Relaxed structures from a DFT study of these cases:
- an O vacancy with added 2 H near the interface of amorphous SiO2 on amorphous InGaZnO4
- an O vacancy near the interface of amorphous SiO2 on amorphous InGaZnO4

They can include metastable forms and reference structures, such as a clean host or a free molecule. Learned potentials proposed many of the starting structures, and made any amorphous part.

A periodic cell (Ga20In20O149Si35Zn20, charge -2), relaxed in r2SCAN:
244
Lattice="11 0 0 0 11 0 0 0 26.3236" pbc="T T T"
O 6.884 4.525 0.013
O 7.596 9.949 0.131
Si 9.286 10.015 0.086
O 9.758 0.502 0.295
O 6.731 1.867 0.38
O 4.636 3.711 0.524
O 1.505 7.487 0.502
Zn 8.857 2.099 0.586
Zn 0.437 5.766 0.576
Ga 6.271 0.138 0.718
O 2.146 2.501 0.721
O 2.138 10.458 0.795
In 5.375 5.782 0.917
O 9.538 6.036 0.942
O 6.619 7.456 1.13
O 9.948 9.026 1.209
In 8.596 7.516 1.949
Ga 0.87 8.677 1.938
Zn 2.977 3.877 1.98
O 9.045 3.212 2.138
In 1.908 0.993 2.204
O 1.051 4.73 2.182
O 6.048 10.766 2.476
O 4.273 5.377 2.663
Zn 4.626 9.345 2.72
Ga 10.681 3.6 2.848
O 2.665 8.43 2.834
O 5.996 2.848 3.147
O 10.909 7.441 3.096
O 0.721 10.233 3.129
O 0.429 1.996 3.297
O 3.514 10.902 3.328
O 3.128 2.522 3.435
Zn 7.855 2.485 3.452
Zn 3.646 6.971 3.732
O 8.135 8.534 3.71
Ga 5.559 4.519 3.776
O 7.021 5.645 3.895
Zn 0.786 5.892 3.919
Zn 7.397 10.285 3.868
In 5.032 1.205 4.001
Ga 2.236 9.824 4.148
O 8.551 0.827 4.218
O 5.11 8.195 4.263
O 10.36 4.508 4.494
In 10.633 0.604 4.657
In 9.942 8.179 4.816
O 2.406 6.132 4.942
Zn 6.814 7.399 4.902
Ga 2.551 2.218 5.173
O 6.152 10.885 5.279
O 1.744 0.567 5.385
O 4.767 4.592 5.444
In 8.402 4.939 5.372
O 7.277 3.153 5.579
O 2.658 9.013 5.714
O 10.613 9.834 5.783
O 4.253 1.896 5.912
O 8.592 6.952 5.904
Zn 5.007 9.314 5.964
O 0.191 6.995 6.118
In 7.908 1.231 6.348
O 10.099 1.853 6.317
O 1.861 3.561 6.291
Zn 10.859 3.648 6.328
Ga 3.158 4.986 6.289
Ga 1.895 7.529 6.519
Ga 5.643 3.515 6.727
O 6.198 7.943 6.933
In 1.977 10.497 7.246
O 9.446 4.763 7.308
O 3.033 6.399 7.45
Ga 9.988 6.627 7.516
O 8.173 10.501 7.472
O 6.131 1.83 7.618
Zn 10.036 9.822 7.645
O 4.241 10.155 7.58
Ga 4.497 0.978 7.651
O 6.587 4.919 7.667
O 4.004 3.907 7.899
Ga 7.51 8.825 7.874
O 2.74 1.269 8.213
O 1.579 8.625 8.189
Zn 10.352 1.663 8.347
Zn 5.639 6.605 8.336
O 9.207 8.126 8.325
Ga 2.384 3.044 8.442
O 8.483 2.227 8.474
O 0.309 10.997 8.486
Ga 7.974 4.044 8.591
O 0.55 3.245 8.774
O 0.356 6.167 8.795
Ga 6.822 1.479 9.409
In 2.284 6.966 9.406
O 4.355 7.635 9.497
O 6.83 9.11 9.585
O 5.034 0.734 9.708
Ga 10.78 4.681 9.672
In 4.753 9.627 9.717
Zn 4.832 4.122 9.814
O 6.619 3.317 9.93
O 8.944 4.89 9.956
Zn 0.939 9.665 9.979
O 3.124 3.056 10.248
O 6.309 6.137 10.439
O 3.492 5.574 10.598
In 8.381 9.656 10.832
O 2.849 10.137 10.762
O 7.682 0.727 10.875
O 10.34 10.334 10.907
In 3.169 1.146 10.971
O 1.394 8.026 11.106
Ga 7.948 5.88 11.222
O 0.537 4.998 11.344
Ga 4.795 6.758 11.3
O 9.789 2.533 11.451
Zn 2.363 4.285 11.529
O 9.009 7.315 11.682
Ga 10.6 0.912 11.842
In 7.75 2.722 11.769
O 1.295 1.616 11.989
O 4.777 8.519 12.043
O 5.736 2.55 12.372
In 0.146 6.947 12.364
Zn 10.572 3.874 12.625
O 7.646 4.681 12.605
In 2.707 8.962 12.713
O 7.588 9.51 12.77
O 3.628 1.144 13.072
O 4.599 5.747 13.082
O 2.206 6.893 13.41
O 9.959 0.1 13.462
Si 5.133 1.569 13.548
O 2.479 4.193 13.471
Zn 8.536 7.965 13.529
Ga 5.789 9.23 13.493
Zn 7.936 0.265 13.591
O 5.958 0.166 13.662
O 10.265 5.542 13.678
O 10.418 8.433 13.771
O 1.397 10.182 13.805
In 5.988 4.253 13.897
Si 3.145 5.651 13.886
In 1.916 2.063 13.989
O 8.226 2.142 14.008
O 10.87 2.741 14.169
Si 10.861 9.932 14.204
O 6.71 7.821 14.417
O 4.126 9.229 14.502
O 5.127 2.56 14.801
Si 9.464 2.596 14.971
Si 9.779 5.491 15.213
O 9.083 4.073 15.544
O 6.376 5.359 15.534
O 3.465 5.673 15.477
O 8.694 6.687 15.474
Si 7.043 6.78 15.632
O 10.425 10.119 15.785
O 2.063 2.02 15.984
Si 4.095 9.71 16.057
O 9.711 1.636 16.248
O 0.062 5.685 16.167
O 5.413 10.621 16.281
O 2.769 10.523 16.46
O 7.933 10.79 16.535
Si 9.524 0.099 16.702
Si 3.653 5.136 16.991
Si 2.481 0.99 17.116
O 4.456 3.76 17.055
O 6.681 7.453 17.06
O 4.241 8.489 17.095
Si 6.532 0.208 17.262
O 6.342 1.808 17.434
O 2.162 4.94 17.607
Si 0.656 5.507 17.642
Si 4.967 2.53 17.935
Si 5.281 7.533 17.872
O 3.81 1.407 17.954
O 4.493 6.136 17.954
O 1.333 0.855 18.246
O 0.652 6.987 18.306
O 9.897 10.96 18.265
O 10.746 4.536 18.574
O 6.45 10.555 18.744
Si 0.022 0.737 19.145
Si 9.657 3.551 19.27
O 5.725 8.099 19.335
O 5.243 3.057 19.447
O 10.458 2.181 19.626
O 2.647 8.183 19.619
Si 1.262 7.344 19.745
Si 5.877 9.619 19.918
O 4.372 10.002 20.404
O 2.877 3.632 20.515
O 1.62 5.997 20.539
O 0.317 10.921 20.492
O 0.228 8.279 20.572
Si 4.487 3.727 20.694
O 9.208 4.228 20.701
O 4.878 5.302 20.819
Si 3.36 8.855 20.918
Si 1.58 4.462 21.091
O 6.784 9.765 21.236
Si 0.626 9.63 21.389
O 4.076 7.693 21.793
O 2.196 9.562 21.787
O 4.936 2.964 22.045
Si 4.912 6.338 22.056
Si 8.86 3.935 22.257
O 6.459 6.731 22.293
O 7.55 3.002 22.42
O 1.832 4.689 22.693
O 8.811 7.971 22.805
O 10.804 9.7 22.752
Si 6.769 10.325 22.778
O 6.108 0.803 22.868
Si 6.134 2.409 22.971
O 10.174 3.337 22.978
O 8.561 5.346 23.057
O 8.345 10.549 23.133
Si 7.783 6.792 23.19
O 4.302 5.546 23.351
Si 9.397 9.365 23.429
O 6.083 9.277 23.769
Si 2.836 5.053 23.894
O 5.846 2.895 24.487
Si 10.559 3.385 24.567
O 2.288 6.362 24.697
O 0.728 2.3 24.813
O 2.927 3.696 24.786
O 7.468 6.852 24.782
O 9.648 9.255 25.009
O 2.998 0.927 25.091
O 2.804 9.086 25.056
O 10.9 4.875 25.151
O 9.115 3.124 25.294
Si 2.235 2.355 25.432
In 8.688 5.235 25.614
In 6.141 8.434 25.628
Si 2.707 7.576 25.697
Si 3.156 10.479 25.869
Si 5.962 3.192 26.081
O 4.258 7.258 26.162
O 4.769 10.296 26.293
